First-principles data

MgTiPdIn intermetallic [P4mm, No. 99] by PET-OMat-S (machine-learned potential) → elastic stiffness c44 44.52 GPa, Voigt-Reuss-Hill Poisson ratio ν_VRH 0.295, polycrystalline P-wave velocity 4.329 km s⁻¹, shear sound speed (polycrystalline) 2.333 km s⁻¹, Θ_D (elastic) 292.8 K